First-principles data

1. Ta4FeP [P4/mcc], Pt substituting for Fe, 1 in 4: LDA average DOS within approximately ±0.4 eV of the Fermi level 0.831 states/eV per atom
2. tetragonal V4Rh4Co [I4/mmm]: r²SCAN+SOC average DOS within approximately ±0.4 eV of the Fermi level 1.001 states/eV per atom
3. trigonal Ti2CuAl3 [P3m1], Au atom occupying a Cu lattice site, sublattice concentration 1/4: WC average DOS within approximately ±0.4 eV of the Fermi level 0.702 states/eV per atom
4. B2 TiCo [Pm-3m], In atom occupying a Ti lattice site, sublattice concentration 1/16: LDA average DOS within approximately ±0.4 eV of the Fermi level 1.269 states/eV per atom, near-E_F spin polarization 4.27 %, net magnetic moment of the simulation cell (spin only) 5.607 μB, max. atomic spin moment m_s 0.518 μB
5. Pd8Zn2P [P4/mmm], Al substituting for Zn, 1 in 8: PBEsol average DOS within approximately ±0.4 eV of the Fermi level 0.665 states/eV per atom
6. tetragonal MgTiPd [P4/nmm]: HSE03 (remark: doubtful) average DOS within approximately ±0.4 eV of the Fermi level 0.409 states/eV per atom
7. tetragonal Mg5IrPd4 [P4/mmm], Ni atom occupying an Ir lattice site, sublattice concentration 1/4: SOGGA average DOS within approximately ±0.4 eV of the Fermi level 0.314 states/eV per atom
8. ReO3-type titanous fluoride: MS1 average DOS within approximately ±0.4 eV of the Fermi level 0.543 states/eV per atom, near-E_F spin polarization 99.99 %, max. atomic spin moment m_s 0.948 μB
9. trigonal Hf3ZrSe7Te [P3m1], Cl atom occupying a Se lattice site (site 5 of 7), sublattice concentration 1/21: MS0 average DOS within approximately ±0.4 eV of the Fermi level 0.254 states/eV per atom
10. tetragonal Ba2MgZn3Si4 [P-4m2]: PBEsol average DOS within approximately ±0.4 eV of the Fermi level 0.259 states/eV per atom
11. trigonal ZrPd2P2 [P-3m1]: r²SCAN+SOC average DOS within approximately ±0.4 eV of the Fermi level 0.538 states/eV per atom
12. hexagonal titanium(IV) telluride [P6_3mc]: HSE06+D3(BJ) (remark: doubtful) average DOS within approximately ±0.4 eV of the Fermi level 0.265 states/eV per atom
13. monoclinic Cd4SnS3Te2 [Cm], neutral Cd-site vacancy (site 4 of 4), calculated in a cell of 30 atoms: OFR2 average DOS within approximately ±0.4 eV of the Fermi level 0.238 states/eV per atom
14. HfZrNb2Sn2 [I4mm]: optB88-vdW average DOS within approximately ±0.4 eV of the Fermi level 0.592 states/eV per atom
15. orthorhombic Sc2ZrNi4Si4 [Immm]: r²SCAN+rVV10 average DOS within approximately ±0.4 eV of the Fermi level 0.480 states/eV per atom
16. triclinic Y6SbP2Se3 [P-1], C atom occupying a P lattice site, sublattice concentration 1/6: r2SCAN average DOS within approximately ±0.4 eV of the Fermi level 0.291 states/eV per atom